1. Si-O bond breaking by H2O2(aq), without O-O scission, in SiO2 modeled as a Si(OH)2F-OSiH3 cluster, 3 further explicit waters, etchant at 1 mol/L, associative path: ωB97M-V/C-PCM//B3LYP-D4 (remark: this method missed its lab check; in ωB97M-V/SMD it lies below a neighboring minimum, so is no barrier from that side) ΔG‡(TS1) vs. separated reactants (Si–O formation + H transfer, 25 °C) 49.9 kJ/mol
2. MeC(NMe)2 adsorbed on the Co/Si-terminated CoSi(100) surface, 1.17 nm² cell, Me-amd: N,N'-dimethylacetamidinate: optB88-vdW//rev-vdW-DF2 (remark: not checked against measurements; at best metastable in rev-vdW-DF2; a forced packing, past saturation) integral formation energy per adsorbate at 5.1 nm⁻² coverage, vs. CH4(g), NH3(g) and H2(g) 4.42 eV
3. aqueous cleavage of the B-N bond of B(OH)2-NHB(NH2)2 (a cluster model of boron nitride) by acid hydrolysis with H3O⁺, 3 further explicit waters, etchant at 1 mol/L, associative path: LC-ωPBE-D3(BJ)/SMD//B3LYP-D4 (remark: this method missed its lab check) overall free-energy barrier ΔG‡ (25 °C, largest climb from the reactants or any earlier minimum) 46.0 kJ/mol, log10 of the per-bond transition state theory rate in s⁻¹ at 25 °C in 1 M etchant 4.7
4. a free-standing (110) film of 8 cation layers cut from monoclinic (P21/c) Hf0.5Zr0.5O2, Hf and Zr in alternate planes, with 3 H2O taken up on each face per 38 Å² cell: r2SCAN on r2SCAN+rVV10 geometries (remark: not checked against measurements) relative energy ΔE taking the bulk m-phase (P21/c) and isolated H2O at 0 K as zero -94.6 meV per cation, relative energy of the parent bulk polymorph, referenced to bulk monoclinic P21/c 0.3 meV per cation